Calculated properties

Within HSE06, InGaAlBP<sub>4</sub> (Cm) (remark: doubtful: it includes the strain energy of another functional's geometry) is found to have an E<sub>mix</sub> (ref. Ga<sub>2</sub>AlBP<sub>4</sub> and In<sub>2</sub>AlBP<sub>4</sub>, both Cm) of 6.008 meV atom⁻¹.